DFT results

Within HSE06, the point defect Re<sub>Si</sub> in diamond cubic Si (charge 0, spin 1/2, about D2d symmetry, nucleus: Si with 3 Si at 2.36 to 2.37 Å and 1 Re at 2.37 Å, 2.37 Å from the atom with the most spin, mean of 4 alike) (remark: a mean over unlike nuclei or directions; the isotropic part lacks core polarization) is found to have an isotropic HFCC of ²⁹Si of 36.5 MHz and a silicon-29 dipolar hyperfine coupling constant (A∥ − A<sub>iso</sub>)/2 of 1.29 MHz. Within PBEsol on HSE06 geometries, the point defect Y<sub>Si</sub> in β-Si<sub>3</sub>N<sub>4</sub> (charge 0, spin 1/2, about Cs symmetry, nucleus: Si with 4 N at 1.65 to 1.78 Å, 3.72 Å from the atom with the most spin, mean of 2 alike) (remark: the isotropic part lacks core polarization) is found to have an isotropic HFCC of ²⁹Si of 3.34 MHz and a silicon-29 dipolar hyperfine coupling constant (A∥ − A<sub>iso</sub>)/2 of -0.15 MHz. The (C<sub>O</sub> + Sn<sub>Si</sub>) complex in α-quartz SiO<sub>2</sub> (space group P3<sub>2</sub>21) (charge +1, spin 1/2, about C1 symmetry, nucleus: Si with 4 O at 1.60 to 1.68 Å, 2.87 Å from the atom with the most spin) was studied in HSE06 (remark: this charge is never the stable one; the isotropic part lacks core polarization), where its isotropic HFCC of ²⁹Si equals -17.4 MHz and its silicon-29 dipolar hyperfine coupling constant (A∥ − A<sub>iso</sub>)/2 equals -2.20 MHz. The point defect Zn<sub>Si</sub> in 4H-SiC (4H polytype, charge +1, spin 3/2, on the hexagonal site of Si, about C3v symmetry, nucleus: Si with 4 C at 1.87 to 1.88 Å, 1.87 Å from the atom with the most spin, mean of 3 alike) was studied in PBEsol on HSE06 geometries (remark: the isotropic part lacks core polarization), where its isotropic HFCC of ²⁹Si equals 4.01 MHz and its silicon-29 dipolar hyperfine coupling constant (A∥ − A<sub>iso</sub>)/2 equals -0.38 MHz.